MoS2, sheet, +1.2% biaxial strain in its plane | r2SCAN meta-GGA | electron effective mass 0.40 m_e
rhombohedral Cr1 Na1 Se2 (R$\bar{3}$m) | DFT-LDA | electron effective mass 0.34 m_e
tetragonal Ga2 S2 Te1 (I4$_{1}$md) | r²SCAN+rVV10 | electron effective mass 0.39 m_e
Mg3Zn5S8 (Pm) | r2SCAN meta-GGA | electron effective mass 0.22 m_e